First-principles data

With r²SCAN, we obtain for B2 ZrPd in Pm-3m an average QTAIM charge of Zr of 1.54 e and an average QTAIM charge of Pd of -1.54 e.
Calculations on IrPCl2 in P3m1 with r²SCAN+rVV10 yield an average QTAIM charge of Ir of 0.16 e, an average QTAIM charge of P of 0.89 e and an average QTAIM charge of Cl of -0.53 e.
With r²SCAN, we obtain for monoclinic B2 Bi4 O9 in P21/c, monoclinic an average QTAIM charge of Bi of 1.99 e, an average QTAIM charge of B of 2.40 e and an average QTAIM charge of O of -1.42 e.
Calculations on tetragonal Al1 La1 N1 Y2 in P4/mmm, tetragonal with r²SCAN yield an average QTAIM charge of La of 1.21 e, an average QTAIM charge of Y of 1.47 e, an average QTAIM charge of Al of -2.13 e and an average QTAIM charge of N of -2.02 e.